Calculated properties

RbAg2TcCl8 [P-1] / HSE06 / theoretical bandgap: 0.12 eV
Rh8Zn [I4/mmm] / r²SCAN / theoretical bandgap: 0.00 eV